Computed values

| crystal | system | functional | remark | quadrupole coupling constant C_Q of ¹¹⁵In [MHz] |
|---|---|---|---|---|
| amorphous InGaZnO4 | In atom (bonded to 5 O; 3.52 Å from the defect) at an O vacancy holding one H (charge +1; as H on metal; the missing O was bonded to 1 In, 1 Ga and 1 Zn; nearest metals In at 1.9 Å, Ga at 2.3 Å, Zn at 2.4 Å, In at 2.8 Å and In at 3.4 Å) | LAK on r2SCAN geometries | such values missed their lab check, which had only other elements; a learned potential made the glass | -171 |
| non-crystalline In–Ga–Zn oxide with [In]:[Ga]:[Zn] = 2:1:2 | In atom (bonded to 4 O; to 5 O without the defect; 3.97 Å from the defect) at an O vacancy holding one H (charge +1; as H on metal; the missing O was bonded to 1 In, 1 Ga and 2 Zn; nearest metals Zn at 2.0 Å, Zn at 2.0 Å, Ga at 2.2 Å, In at 2.9 Å and Zn at 3.1 Å) | HSE06 on r2SCAN geometries | such values missed their lab check, which had only other elements; a learned potential made the glass; includes a lasting rearrangement of the glass | -276 |